Calculated properties

crystal  system  method  remark  result
amorphous oxide with a metal composition of In:Ga:Zn = 1:1:4  Zn atom (bonded to 3 O and 1 H; to 4 O without the defect; 1.96 Å from the defect) at an O vacancy holding two H (charge 0; as two H on metals; the missing O was bonded to 1 Ga and 2 Zn; nearest metals Zn at 1.8 Å, Zn at 1.9 Å, Ga at 2.4 Å, Zn at 3.3 Å and Ga at 3.3 Å)  LAK on r2SCAN geometries  such values missed their lab check; a learned potential made the glass  quadrupole coupling C_Q of ⁶⁷Zn 41.0 MHz
amorphous In-Ga-Zn oxide (In:Ga:Zn = 3:1:2)  O atom (bonded to 2 In and 1 Zn; to 2 In and 2 Zn without the defect; 2.47 Å from the defect) at interstitial H (charge +1; as a hydroxyl; nearest metals Zn at 2.5 Å, In at 2.5 Å, Zn at 2.7 Å, In at 2.8 Å and Ga at 3.5 Å)  r²SCAN  not checked against measurements; a learned potential made the glass; includes a lasting rearrangement of the glass; without the cell's charged background, about 0.2 eV higher per unit of positive charge; with the core hole its sign may differ  initial-state O 1s binding-energy shift (relative to its element's mean in the defect-free film) 0.04 eV; initial-state O 1s binding-energy shift (relative to the same atom without the defect) -0.33 eV